DFT results

According to HSE03, monoclinic Sc2MgCdGa2O8 (#6) has a calculated E_gap of 3.83 eV.
At the PBE+D3 level, orthorhombic In2SeS (#31) (+0.8% biaxial strain in the (001) plane) shows a calculated E_gap of 1.32 eV.
According to HSE06@PBE, NaMgAs (P4/nmm) (at 1 GPa) has a calculated E_gap of 1.86 eV.
At the HSEsol level, ZrSi2O6 (C222) shows a calculated E_gap of 6.67 eV.
According to LDA (VWN), α-MgCl2 (R-3m) has a calculated E_gap of 5.20 eV. Measurements on it find a band gap of 9.2 eV.
According to PBE+SOC, trigonal HfSiC2 (#156) (-0.5% biaxial strain in the (11-20) plane) has a calculated E_gap of 0.70 eV.
According to DFT (PBEsol), GeSnSi4N8 (P1) (+2.4% uniaxial strain along [100]) has a calculated E_gap of 2.63 eV.
According to RPBE, monoclinic Ge3CO8 (#5) (on the lattice of Si3CO8) has a calculated E_gap of 3.53 eV.
According to HSE06@PBE, tetragonal Sr2HfZrO6 (#123) has a calculated E_gap of 5.36 eV.
At the WC level, tetragonal KInHf2O6 (#123) (remark: doubtful: the gap is so narrow that the bands may be crossed or inverted) shows a calculated E_gap of 0.10 eV.
At the HSEsol level, hexagonal La4P2O3 (#187) (remark: doubtful: the step to a band edge, which was taken from another method's bands, may not hold here) shows a calculated E_gap of 0.00 eV.
According to SCAN, monoclinic SnSi7 (#6) has a calculated E_gap of 0.17 eV.